We ran DFT (r2SCAN) on the (110) facet of CaPd3Ti4O12 [Im-3, cubic] (2 O termination above O) and found that its mean E_surf is 1.06 J/m^2 and its mean tensile surface stress τ (in-plane average) is 2.3 N/m.

We ran DFT (r2SCAN) on the (100) facet of Rh2WO6 [P4_2/mnm, tetragonal] (3 O termination above Rh2W) and found that its direction-averaged surface stress (tensile positive) is 0.1 N/m.

When Se on Br's site in SrThBr6 [Pmma] (site 4i at 0.07 0 0.86, in the growth that favours it most) is calculated with r2SCAN+rVV10 with HSE06 band edges, the E_form at the VBM (q = +3) is -0.23 eV, the E_form at the VBM (q = +2) is -0.24 eV, the E_form at the VBM (q = +1) is -0.21 eV, the E_form at the VBM (q = 0) is 0.97 eV and the E_form at the VBM (q = -1) is 2.50 eV.

When F on O's site in BiMgVO5 [P21/c] (site 4e at 0.24 0.03 0.98, in the growth that favours it most) is calculated with r2SCAN with HSE06 band edges (remark: further charges may be stable), the defect formation energy with EF halfway between the VBM and CBM is 0.00 eV.

When the F–S complex (F_O–S_O) in monoclinic HfO2 [P2_1/c, monoclinic] is calculated with DFT (r2SCAN) (remark: a level of F_O–S_O may be missing), the (+3/+1) thermodynamic transition level above the valence band edge is 1.03 eV and the (+1/-1) thermodynamic transition level above the valence band edge is 4.54 eV.

When the (Rh_Ta + Ta_Rh) defect complex in TaRh2 [Pnma, orthorhombic] (charge: 0) is calculated with DFT (r2SCAN), the swap energy ΔE_swap for two nearby atoms is 2.35 eV.

When the (001) facet of Co3Al2Si [P4/mmm, tetragonal] (half a layer of Si termination above Co) is calculated with DFT (r2SCAN), the direction-averaged surface stress (tensile positive) is 2.0 N/m.

We ran r2SCAN+rVV10 with HSE06 band edges on an In-on-Cd substitution in MgCdGe2As4 [I-4, tetragonal] (in the growth regime where the defect forms most readily) and found that its defect formation energy with EF halfway between the VBM and CBM is 0.21 eV.

When a F-on-Se substitution in 2H-MoSe2 is calculated with r2SCAN+rVV10 with HSE06 band edges, the ZPL position for hole capture by a center of charge 0 is 0.76 eV, the relaxation energy for hole capture in charge state 0 is 0.37 eV, the mean energy of the phonons coupled to hole capture by a centre of charge 0 is 20 meV, the lower bound on the Huang–Rhys factor S for hole capture in charge state 0 is 18.5, the crossing-point barrier for nonradiative multiphonon hole capture by the center in charge state 0 is 0.10 eV and the PL band maximum ħω_max for radiative capture of a VBM hole in charge state 0 is 0.38 eV.

When interstitial Zr diffusion in wurtzite ZnO (charge state +4) is calculated with hybrid DFT (HSE06) (remark: In r2SCAN another form that isn't compact lies up to 0.4 eV below the one that the barrier counts from; this method missed its lab check), the energy barrier for diffusion within the (0 0 1) plane is 1.51 eV.

We ran DFT (r2SCAN) on the (10-17) facet of ScIn(BO3)2 [R-3, rhombohedral] (half a layer of InO2 termination above BO, from the bulk band edges) and found that its EA is 2.65 eV.

We ran r2SCAN+U on a disordered solid solution of LaTixSc1−xO3 (x = 0.125) [Pnma, orthorhombic] and found that its average Ti–O nearest-neighbor distance is 2.07 Å and its average Sc–O nearest-neighbor distance is 2.10 Å.